First-principles data

formula & symmetry & theory & remark & net magnetization [Bohr magnetons per atom] \\
\hline
Dy2Pd2Ga & Immm, No. 71 & r2SCAN meta-GGA & 4f moments left out & 0.00 \\
MgZnSeS & P3m1, No. 156 & HSE06 hybrid DFT & - & 0.00 \\
MgRhP & P63/mmc & r2SCAN+rVV10 & - & 0.00 \\
Ba2HfO4 & I4/mmm, No. 139 & PBE0 & - & 0.00 \\